compound	space group	system	method	remark	result
CrRu5	Cm	(010) surface, 4.0 Å film	r²SCAN	-	work function 4.39 eV
Ta₈Ag intermetallic	I4/mmm	(1 1 0) surface plane, 13.6 Å film	WC	doubtful: it includes the strain energy of another functional's geometry	surface energy 3.08 J/m2
V₄WRu intermetallic	P4/mmm	(1 1 0) surface plane, 8.4 Å film	PBEsol	-	density of states within about 0.2 eV of the Fermi level 1.020 states/eV per atom
YNb₂Ru₃ intermetallic	P4/mmm	-	PBEsol	without LO-TO splitting	highest zone-center phonon frequency 228 cm-1
Cd₃HgZn₂Te₆ (cadmium mercury zinc telluride)	Pm	Sb-on-Te substitution (next to 1 Cd and 3 Zn), 1 in 12	MACE-MPA-0 (machine-learned potential)	-	substitution energy 1.07 eV
KNaGdTaO₅	P4/nmm	Se-on-O substitution (6-fold site), 1 in 20	PBEsol	-	net spin moment of the cell 28 μB; largest spin moment on one atom 6.875 μB
SmOF	Pnma	(001) surface, 3.4 Å film	r²SCAN	-	electron affinity 4.83 eV
EuIn₄ intermetallic	-	thin (110)-oriented layer, about 9 Å thick, with Mg for the outermost In	HISS	doubtful	density of states within about 0.2 eV of the Fermi level 0.271 states/eV per atom
La₂Ni₂Zn intermetallic	Immm	-	MACE-MPA-0 (machine-learned potential)	-	volume 20.7 Å³/atom
CaCu₃Si₃GeO₁₂	R-3	-	HSE06	-	bulk modulus 267 GPa
ZrI₂ (zirconium iodide)	-	2D form	HSE06	-	lattice constant a 3.736 Å; lattice constant b 6.876 Å; height between the outermost atoms 4.376 Å
RbTl3La2In2O8	C2/m	-	PBEsol	-	mean electron effective mass 0.20 m_e
W₃GaAl₃Ge₂ (tungsten gallium aluminum germanide)	C2	(0 0 1) surface plane, 20.0 Å film	PBEsol	-	surface energy 2.16 J/m2
K₆AsBi	P-6m2	-	MACE-MPA-0 (machine-learned potential)	-	formation energy -0.34 eV/atom
Sr2SnO4	P42/ncm	Zn substituting for Sn, 1 in 4	EV93	doubtful: the moment doesn't fit the electron count, so bands are partly filled on this k-mesh	net spin moment of the cell 1.784 μB; largest spin moment on one atom 0.301 μB
ScInS₂ (scandium indium sulfide)	R-3m	(11-20) surface plane, 7.4 Å film	r²SCAN	-	ionization energy 4.83 eV